Calculated properties

α-quartz germanium(IV) oxide, (0001) surface plane, 9.6 Å thick film
functional: PBE+D3(BJ)
remark: doubtful: it includes the strain energy of another functional's geometry
surface energy: 0.66 J/m2

ZnTe (zinc telluride) (space group F-43m), (110) surface plane, 6.6 Å thick film
functional: PET-MAD-S 1.6 (machine-learned potential)
surface energy: 0.38 J/m2
experimental value: surface energy = 0.56 J/m² ((110) face, fracture energy, fracture experiments)

zinc-blende HgSe (space group F-43m), (110) surface, 8.7 Å film
functional: PET-OMAD-S (machine-learned potential)
surface energy: 0.17 J/m2

ZnMgO$_2$ (space group C2/m), (100) surface plane, 6.4 Å thick film
functional: rigid-ion Morse (force field)
surface energy: 1.06 J/m2

Zn$_2$CdSSe$_2$ (space group Cm), (010) surface plane, 8.1 Å thick film
functional: DFT (LDA)
remark: doubtful: it includes the strain energy of another functional's geometry
surface energy: 0.55 J/m2

AgCuIn4 (space group I422), (100) surface, 13.5 Å film
functional: DFT-PBEsol
surface energy: 0.71 J/m2

Cu$_2$La (space group P6/mmm), (10-11) surface plane, 13.2 Å thick film
functional: DFT-PBEsol
surface energy: 1.06 J/m2

wurtzite indium monoarsenide (space group P6$_3$mc), (10-10) surface plane, 11.2 Å thick film
functional: PET-OMAD-S (machine-learned potential)
surface energy: 0.46 J/m2
experimental value: InAs (F-43m): surface energy = 0.43 J/m² (single crystal, (110) face, indentation)

α-dilithium oxide, (111) surface plane, 10.7 Å thick film
functional: revPBE
remark: doubtful: it includes the strain energy of another functional's geometry
surface energy: 0.42 J/m2

half-Heusler SnCuMg, (110) surface plane, 4.4 Å thick film
functional: DFT (LDA)
remark: doubtful: it includes the strain energy of another functional's geometry
surface energy: 1.00 J/m2

Y2O3 (space group R-3c), (0001) surface, 10.1 Å film
functional: DFT-PBE
surface energy: 1.37 J/m2
experimental value: Y2O3 (cubic, Ia-3): mean surface energy = 1.66 J/m² (surface enthalpy)

AlIn$_2$As$_2$Sb (space group P3m1), (11-20) surface plane, 4.3 Å thick film
functional: DFT-r2SCAN
surface energy: 0.42 J/m2